Simulation summary

HSE06 ΔSCF on r²SCAN+rVV10 geometries run on α-cristobalite SiO2(101) with 4.9 single silanols per nm², C atom (in C16H41N4Nb; bonded to 3 H and C; one of 9 alike) of reacted Nb(NtBu)(NEt2)3 (turned into C16H41N4Nb (with H2 from the slab, on O)), coverage 0.61 per nm² (remark: not checked against measurements; other products may be lower) finished: core-level C 1s binding-energy shift (relative to C bonded to 3 H and C in gaseous Nb(NtBu)(NEt2)3, 1.53 Å from its heavy neighbour) = 0.54 eV